Simulation summary

Crystal	System	Functional	Remark	Result
antipolar o-HfO₂ (Pbca) with 12.5% of cation sites occupied by Al and 6.25% by W	unstressed, disorder represented by a single Hf₂₆Al₄W₂O₆₄ quasirandom cell	HSE06 on r2SCAN+rVV10 geometries	not checked against measurements	calculated band gap (counting any defect levels) 3.71 eV
antipolar orthorhombic (Pbca) HfO2 with Y on 9.38% of the cation sites and V on 9.38% of the cation sites	stress-free, one quasi-random Hf26Y3V3O64 cell	HSE06 on r2SCAN+rVV10 geometries	not checked against measurements	calculated band gap (counting any defect levels) 3.00 eV
NaCl-type ZnO with 16.7% Na and 16.7% In substitution on the cation sublattice	unstressed, disorder represented by a single Zn₃₂Na₈In₈O₄₈ quasirandom cell	HSE06 on r2SCAN+rVV10 geometries	this method missed its lab check	calculated band gap (counting any defect levels) 2.59 eV
nitrogen- and hydrogen-codoped monoclinic HfO₂, space group P21/c, with N on 1.56% and H on 1.56% of anion sites	unstrained Hf₃₂O₆₂NH supercell	r2SCAN+rVV10	not checked against measurements	calculated band gap (counting any defect levels) 4.39 eV
polar orthorhombic (Pca21) HfO₂ with Sc on 12.5% of the cation sites and compensating vacancies on 3.12% of the O sites	(111) thin film, -2% epitaxial strain, one Hf₂₈Sc₄O₆₂ SQS supercell, lowest unconstrained path found for ferroelectric switching of 32 f.u.	HSE06 on r2SCAN+rVV10 geometries	-	calculated band gap (at the transition state) 5.84 eV
4-layer GaS slab stacked AbbA BaaB AccA CaaC from bottom to top	atomic planes listed from the bottom, A/B/C for anions and a/b/c for cations	optB86b-vdW	not checked against measurements	calculated band gap 1.80 eV
Si-doped wurtzite Al₀.₇₅Sc₀.₂₅N with Si on 6.25% of cation sites and charge-compensating vacancies on 2.08% of cation sites	-1% biaxially strained (0001) film, disorder represented by a single Al₃₂Sc₁₂Si₃N₄₈ SQS, concerted polarization flip through the flat-layered hexagonal structure	HSE06 on r2SCAN+rVV10 geometries	-	calculated band gap (at the transition state) 3.09 eV
antiparallel bilayer of H-WTe2 on SnS2 in AbC BaB stacking	atomic planes listed from the bottom, A/B/C for anions, layers strained to share one in-plane unit cell	optB86b-vdW	not checked against measurements; rough, as the gap is nearly or fully closed; a negative gap means that bands overlap	calculated band gap -0.02 eV
AbC AbC-stacked ZrSSe/PtSe₂ heterobilayer with ZrSSe on top, ordered S-Zr-Se from the bottom	atomic planes listed from the bottom, A/B/C for anions, layers strained to share one in-plane unit cell	HSE06 on r2SCAN+rVV10 geometries	not checked against measurements	calculated band gap 1.07 eV
AlN:Zn,Ti (8.33 and 8.33 cat%, respectively), layered hexagonal structure with the layers fixed flat	εxx = εyy = +3% referred to the wurtzite phase's (0001) plane, one SQS realization, Al₄₀Zn₄Ti₄N₄₈	HSE06 on r2SCAN+rVV10 geometries	this method missed its lab check	calculated band gap (counting any defect levels) 2.39 eV
monoclinic HfO₂, space group P21/c, with Sr on 3.12% and Ta on 6.25% of cation sites	unstressed, disorder represented by a single Hf₂₉Ta₂SrO₆₄ quasirandom cell	HSE06 on r2SCAN+rVV10 geometries	not checked against measurements	calculated band gap (counting any defect levels) 5.28 eV
single quintuple layer of In₂Se₂Te in the α-In₂Se₃ type with Se-In-Se-In-Te atomic sheets from the bottom	reversed form, fourfold metal above, in the cell of the polar form with fourfold metal below	PBEsol	not checked against measurements	calculated band gap 1.34 eV